Computed values

Rb3CePu2S6 (space group C2/m) was studied in r²SCAN+rVV10 shifted to the HSE06 gap, where its calculated onset above band gap equals 0.16 eV.
Within DFT-HSE06, Pa2CmO6 (space group P-3m1) is found to have a calculated band gap of 0.2 eV.
Within r²SCAN+rVV10, FeMo2O8(O2) (space group P-1) is found to have a calculated least direct gap slope with log volume of 1.71 eV, a log moment slope with log volume of 0.10 and a hydrostatic bulk modulus of 21.9 GPa.
Within DFT-r2SCAN, Ca2Ir2Sn3 (space group C2/m) is found to have a quadrupole coupling size (Ir) of 145 MHz and a highest NQR line (Ir) of 72.7 MHz.
Within r²SCAN with HSE06 band edges, Gd on Mg's site in MgAl2SiN4 (space group I-42m) (in the growth that favours it most) (remark: further charges may be stable) is found to have a formation energy with Fermi level at valence band top (charge +1) of -1.30 eV and a formation energy with Fermi level at valence band top (charge 0) of 3.10 eV.
Cu2CdSnTe2Se2 (space group Fmm2) was studied in r²SCAN+rVV10, where its widest phonon gap equals 6 cm-1.
Within DFT-r2SCAN, Hf2CuAuGa2 (space group P3m1) is found to have a quadrupole coupling size (Au) of 24.2 MHz and a highest NQR line (Au) of 12.1 MHz.
Within r²SCAN + spin-orbit coupling, YCo3B2 (space group P6/mmm) is found to have a magnetic anisotropy constant of 0.14 MJ/m³ and a magnetic anisotropy energy of 0.019 meV per magnetic atom.